First-principles data

formula, case, method, remark, result
bare (111) surface of cubic bixbyite Y2O3, "etch step *YBr + HBr(g) → *YBr-Br + H (on 1 O) (HBr splitting its H-Br bond; once the site has reacted with 1 HBr), 1.94 nm² supercell", r²SCAN+rVV10, not checked against measurements, product energy minus the sum of the isolated reactant energies -1.70 eV
iodine-assisted abstraction SiH4* + I* → SiH3* + HI* on Mo(321) precovered with 6.3 I per nm², 1.11 nm² surface supercell, RPBE//rev-vdW-DF2, not checked against measurements; an adsorbed state may be short-lived; it may split as it lands, reaction energy with each species adsorbed separately 0.81 eV
amorphous Si3N4 substrate covered with NH2 at 4.3 per nm² and NH at 4.3 per nm², "etch step (*N)SiF3 + HF(g) → *NH + SiF4(g) (HF breaking the last Si-N back bond; once the site has reacted with 2 HF; the site also has a dative bond to *NH2), 1.16 nm² surface cell, reaction at Si breaking its 1.73 Å bond, initial-state bond distances 1.61, 1.61, 1.63 Å (F) and 1.73, 2.15 Å (N)", HSE06-D3(BJ)//r²SCAN+rVV10, "not checked against measurements; its edge-sharing tetrahedra may be unusually reactive; one patch of a glass that a learned potential made; one site of one small amorphous model; the surface is metastable, as it has a lower form", reaction energy from separated reactants to separated products -0.35 eV; reaction energy before product desorption (relative to isolated reactants) -1.03 eV; energy required to desorb the volatile reaction product 0.68 eV
reaction Ti(CH3)2Cp2* → Ti(cyclo[CCHCHCHCH])(CH3)2(Cp)* + H* on Si/Ti-terminated C54-TiSi2(131) (axes a < b < c), -, RPBE//rev-vdW-DF2, "this method puts whole depositions too far uphill; an adsorbate's ring lies on the surface, and has nearly left its metal", reaction energy with each species adsorbed separately 0.65 eV